| Formula | Space group | Theory | Result |
|---|---|---|---|
| Ce1 Fe1 N1 Si1 | P4/nmm | r2SCAN | nearest-neighbour Si–N distance 1.78 angstrom; nearest-neighbour Fe–Si distance 2.33 angstrom; nearest-neighbour Ce–N distance 2.41 angstrom |
| CaAlSiO4F | C2/c | r2SCAN | Al NQCC (absolute value) 8.01 MHz; position of the highest-frequency peak in the aluminum NQR spectrum 2.32 MHz; electric field gradient V_zz at Si -0.73 ×10²¹ V/m²; Si quadrupolar asymmetry parameter η_Q 0.67; electric field gradient V_zz at F 8.73 ×10²¹ V/m²; F quadrupolar asymmetry parameter η_Q 0.58 |
| Mn1 Pt1 Ru1 Ta1 | Pmmm | r2SCAN | volume dependence of the magnetic moment, ∂ln m/∂ln V 0.83; bulk modulus 225 GPa |
| Cm(CO3)F | P-62m | r2SCAN | distance to the convex hull 0.0 meV per atom; atomisation energy per atom 6.24 eV/atom; calculated density 7.68 g/cm³; net magnetic moment 0.00 μB per formula unit; SOC-corrected formation energy -2.753 eV/atom |